- BaSr2AlO [P4/mmm]: SevenNet-0 (machine-learned potential) elastic constant C44 18.43 GPa, νH 0.280, polycrystalline longitudinal sound velocity 3.981 km s⁻¹, polycrystalline transverse sound velocity 2.201 km s⁻¹, θD^el 234.8 K
- rhombohedral Ge₃C [No. 166]: PET-OMat-S (machine-learned potential) elastic constant C44 40.82 GPa, νH 0.235, polycrystalline longitudinal sound velocity 4.913 km s⁻¹, polycrystalline transverse sound velocity 2.891 km s⁻¹, θD^el 363.9 K
- tetragonal MgHgSi₂P₄ [No. 82]: PET-MAD-S 1.6+D3(BJ) (machine-learned potential) elastic constant C44 52.95 GPa, νH 0.287, polycrystalline longitudinal sound velocity 5.709 km s⁻¹, polycrystalline transverse sound velocity 3.118 km s⁻¹, θD^el 377.0 K
- tetragonal PtPdAgAl [No. 99]: PET-OMat-S (machine-learned potential) elastic constant C44 61.37 GPa, νH 0.336, polycrystalline longitudinal sound velocity 4.244 km s⁻¹, polycrystalline transverse sound velocity 2.107 km s⁻¹, θD^el 282.4 K
- rhombohedral CoPbF₆ [No. 148]: PET-OMat-S (machine-learned potential) elastic constant C44 31.04 GPa, νH 0.107, polycrystalline longitudinal sound velocity 2.865 km s⁻¹, polycrystalline transverse sound velocity 1.900 km s⁻¹, θD^el 249.4 K
- rhombohedral CsNdO₂ [No. 166]: SevenNet-l3i5 (machine-learned potential) elastic constant C44 20.35 GPa, νH 0.286, polycrystalline longitudinal sound velocity 4.362 km s⁻¹, polycrystalline transverse sound velocity 2.388 km s⁻¹, θD^el 288.6 K
- trigonal Ba₂Ni₃ [No. 164]: PBEsol elastic constant C44 1.30 GPa, νH 0.327
- tetragonal TaOsRh₂ [No. 123]: MACE-MPA-0 (machine-learned potential) elastic constant C44 197.2 GPa, νH 0.274, polycrystalline longitudinal sound velocity 5.677 km s⁻¹, polycrystalline transverse sound velocity 3.167 km s⁻¹, θD^el 426.0 K